Calculations on MoB in I41/amd with r2SCAN + SOC + Boltzmann transport (remark: the same calculation in r2SCAN missed its lab check) yield a phonon-limited electron mean free path at 295 K along the a axis, calculated as ρλ divided by the phonon-limited resistivity of 7.51 nm, a c-axis electron mean free path at 295 K, ρλ/ρph of 8.40 nm, a current-weighted average electronic mean free path in the a direction at 295 K of 8.20 nm and a λe along c (current-weighted, T = 295 K) of 8.90 nm. With r2SCAN + Boltzmann transport, we obtain for CaAu2 in Imma (remark: this method missed its lab check) a phonon-limited electron mean free path at 295 K along the a axis, calculated as ρλ divided by the phonon-limited resistivity of 13.0 nm, a b-axis electron mean free path at 295 K, ρλ/ρph of 12.3 nm, a c-axis electron mean free path at 295 K, ρλ/ρph of 12.3 nm, a current-weighted average electronic mean free path in the a direction at 295 K of 13.8 nm, a current-weighted electron mean free path along the b axis at 295 K of 13.1 nm and a λe along c (current-weighted, T = 295 K) of 12.7 nm.